First-principles data

La2Fe17 in R-3m by PET-OMat-S (machine-learned potential) => heat of formation 0.06 eV/atom
ordered YSc0.5In0.5N2 in Cmmm, no. 65 by optB88-vdW => calculated minimum vertical band gap 0.834 eV